Simulation summary

Within r2SCAN meta-GGA, the aluminum orthotantalate(011) surface (P2/c) is found to have a surface energy of 1.30 J/m².
Within r2SCAN+rVV10, the NaLiMgSnSe4(001) surface (P2_1) is found to have a surface energy of 0.39 J/m².
the Mg4NbV4P15O48(001) surface (P1) was studied in r2SCAN+U, where its surface energy equals 0.90 J/m².
Within r2SCAN meta-GGA, a (110) slab of TaNiBe intermetallic (P4/nmm) is found to have a surface energy of 2.40 J/m².
Within r2SCAN+rVV10, a (112) slab of cesium tin telluride (CsSnTe2) (P4/nmm) (remark: perhaps lowered by a distortion) is found to have a surface energy of 0.18 J/m².
Within r2SCAN meta-GGA, the lanthanum zirconium oxide pyrochlore(331) surface (alternative termination) is found to have a surface energy of 1.26 J/m².
Within r2SCAN+rVV10, the Sc5Se6S2(20-1) surface (P2_1) is found to have a surface energy of 0.56 J/m².
The (112) surface of LiInZr2S6 (I41/amd) was studied in r2SCAN+rVV10 (remark: may be polar), where its surface energy equals 0.68 J/m².
A (110) slab of magnesium cobalt aluminum oxide (MgCoAlO4) (P4_122) (spin-unpolarized) was studied in r2SCAN meta-GGA, where its surface energy equals 1.51 J/m².
the LiBa3Cu2Se2SF3(012) surface (Pmmn) was studied in r2SCAN meta-GGA, where its surface energy equals 0.46 J/m².
Within r2SCAN meta-GGA, the AlB2-type magnesium diboride(11-22) surface (P6/mmm) is found to have a surface energy of 1.99 J/m².
Within r2SCAN meta-GGA, the (01-14) surface of Ga23Ge2As12P11 (P3m1) is found to have a surface energy of 0.82 J/m².
A (0001) slab of hafnium mercury nitride (Hf3Hg2N2) (R-3m) was studied in r2SCAN meta-GGA, where its surface energy equals 0.76 J/m².
Within r2SCAN+D4, the Bi2Sb2Te7(0001) surface (R-3m) is found to have a surface energy of 0.14 J/m².
the ordered CdTe0.5S0.5(100) surface (P-4m2) was studied in r2SCAN+rVV10, where its surface energy equals 0.42 J/m².
A (015) slab of magnesium zirconium nitride (Mg2Zr3N5) (Immm) was studied in DFT (PBEsol), where its surface energy equals 1.39 J/m².